CaAuAs [P63/mmc], -1% biaxial strain in the (10-10) plane / PBEsol / volume 21.5 Å³/atom
HfSnO4 [P2/c] / PBEsol / energy of formation -2.70 eV/atom